Calculated properties

Y2Re2C3 in C2/m was studied in r²SCAN, where its mass density equals 9.75 g/cm3, its decomposition energy (negative if stable) equals -17 meV/atom, its cohesive energy equals 7.02 eV/atom and its N(EF) equals 0.35 per eV per atom.

AlPO₄ in I4̄3d was studied in r²SCAN+rVV10, where its mass density equals 2.28 g/cm3 and its cohesive energy equals 5.98 eV/atom. As measured, AlPO4 (hexagonal, P3121) has a density of 2.59 g/cm³ (298 K).

Within r²SCAN, for one domain at 0 K, vuagnatite (CaAlSiO₄(OH)) is found to have an absolute c-axis piezoelectric strain coefficient d33 of 0.0 pC/N.

Within PBE, Ba₃Au in R3̄m is found to have a volume per atom of 54.4 Å3/atom.

Within r²SCAN, of the electrons alone, at long wavelengths, Cs2TiS3 in Cmcm is found to have a Δn of 0.550 and a refractive index n of 2.185.

Mo₂CuBe₃ in R3̄m was studied in r²SCAN, where its volume per atom equals 10.9 Å3/atom.

PbSnI₄ in Pmm2 was studied in r²SCAN, where its me* equals 0.24 m₀.

Within PBE, K₂TeCl₄ in P4/mmm is found to have a magnetization M of 0.00 μB per atom.

Within r²SCAN, CsYO₂ in P6₃/mmc is found to have a volume per atom of 18.5 Å3/atom.

GeH₂·NH₃·H₂O in P2₁ was studied in r²SCAN+rVV10, where its formation energy from the elements equals -0.43 eV/atom.

Within r²SCAN, orthorhombic LuF₃ is found to have a volume per atom of 11.6 Å3/atom.

LiSrHg₂ in Fm3̄m was studied in r²SCAN, where its solar absorptance αs (flat surface) equals 22 %, its −Re(ε)/Im(ε) at a wavelength of 800 nm equals 4.13, its optical reflectivity at a wavelength of 800 nm equals 90 %, its visible light transmittance of a film 10 nm thick equals 66 %, its difference in reflectivity between polarization directions at a wavelength of 800 nm equals 0 points and its middle principal plasma frequency normalised by the highest equals 1.

Within r²SCAN+rVV10, KCrThS4 in I4mm is found to have a magnetization M of 0.43 μB per atom.

Within HSE06 with spin-orbit coupling, Sb₂TeSe₂ in P3m1 is found to have a uniaxial spin fraction at the CB edge (HSE06) of 50 %, a HSE06 spin-splitting energy ΔE at the CBM of 282 meV, a HSE06 band-gap energy (SOC included) of 0.34 eV, a uniaxial share of the spin texture around the valence band maximum, calculated with HSE06 of 50 %, a VBM spin splitting (HSE06) of 94 meV and a Rashba parameter at the conduction band minimum (HSE06) of 3.41 eV Å.

pyrite-type RhSe₂ was studied in PBEsol, where its intrinsic resistivity at 300 K equals 59.0 micro-ohm cm.

CdAlSbSe in Pmn2₁ was studied in r²SCAN+rVV10, where its magnetization M equals 0.00 μB per atom.